First-principles data

[DFT-PBEsol] In2Ir2B [Immm], at 3 GPa: cell volume per atom = 15.4 Å3/atom